Simulation summary

gaseous CoCl2(NH2), name: amidodichlorocobalt by binary-encounter-Bethe (BEB) theory on Hartree-Fock orbitals with an ωB97M-V threshold (remark: not checked against measurements; Hartree-Fock's electronic state may differ from DFT's) → total electron impact ionisation cross-section at 100 eV 10.8 Å², total electron impact ionisation cross-section at 200 eV 8.79 Å², total electron impact ionisation cross-section at 500 eV 5.32 Å², total electron impact ionisation cross-section at 1000 eV 3.29 Å²
gaseous GaH2Me, name: dihydrido(methyl)gallium by binary-encounter-Bethe (BEB) theory on Hartree-Fock orbitals with an ωB97M-V threshold (remark: not checked against measurements) → total electron impact ionisation cross-section at 100 eV 6.70 Å², total electron impact ionisation cross-section at 200 eV 5.35 Å², total electron impact ionisation cross-section at 500 eV 3.28 Å², total electron impact ionisation cross-section at 1000 eV 2.06 Å²
gaseous Hf(O)H2, name: dihydridooxohafnium by binary-encounter-Bethe (BEB) theory on Hartree-Fock orbitals with an ωB97M-V threshold (remark: not checked against measurements; Hartree-Fock's electronic state may differ from DFT's) → total electron impact ionisation cross-section at 100 eV 6.69 Å², total electron impact ionisation cross-section at 200 eV 5.35 Å², total electron impact ionisation cross-section at 500 eV 3.18 Å², total electron impact ionisation cross-section at 1000 eV 1.94 Å²
gaseous InCl2(OSiMe3), name: dichloro(trimethylsiloxo)indium by binary-encounter-Bethe (BEB) theory on Hartree-Fock orbitals with an ωB97M-V threshold (remark: not checked against measurements) → total electron impact ionisation cross-section at 100 eV 21.7 Å², total electron impact ionisation cross-section at 200 eV 17.4 Å², total electron impact ionisation cross-section at 500 eV 10.4 Å², total electron impact ionisation cross-section at 1000 eV 6.32 Å²
gaseous TiCl3(OtBu), name: (tert-butoxo)trichlorotitanium by binary-encounter-Bethe (BEB) theory on Hartree-Fock orbitals with an ωB97M-V threshold (remark: not checked against measurements; Hartree-Fock's electronic state may differ from DFT's) → total electron impact ionisation cross-section at 100 eV 22.8 Å², total electron impact ionisation cross-section at 200 eV 18.3 Å², total electron impact ionisation cross-section at 500 eV 10.8 Å², total electron impact ionisation cross-section at 1000 eV 6.54 Å²
gaseous BBr3(CO), name: tribromo(carbonyl)boron by binary-encounter-Bethe (BEB) theory on Hartree-Fock orbitals with an ωB97M-V threshold (remark: not checked against measurements) → total electron impact ionisation cross-section at 100 eV 14.8 Å², total electron impact ionisation cross-section at 200 eV 11.4 Å², total electron impact ionisation cross-section at 500 eV 6.53 Å², total electron impact ionisation cross-section at 1000 eV 3.92 Å²
gaseous ReO3(NH2), name: amidotrioxorhenium by binary-encounter-Bethe (BEB) theory on Hartree-Fock orbitals with an ωB97M-V threshold (remark: not checked against measurements; Hartree-Fock's electronic state may differ from DFT's) → total electron impact ionisation cross-section at 100 eV 9.59 Å², total electron impact ionisation cross-section at 200 eV 8.36 Å², total electron impact ionisation cross-section at 500 eV 5.28 Å², total electron impact ionisation cross-section at 1000 eV 3.30 Å²
gaseous ZrCl2Br2, name: dibromodichlorozirconium by binary-encounter-Bethe (BEB) theory on Hartree-Fock orbitals with an ωB97M-V threshold (remark: not checked against measurements; Hartree-Fock's electronic state may differ from DFT's) → total electron impact ionisation cross-section at 100 eV 16.0 Å², total electron impact ionisation cross-section at 200 eV 12.3 Å², total electron impact ionisation cross-section at 500 eV 7.05 Å², total electron impact ionisation cross-section at 1000 eV 4.23 Å²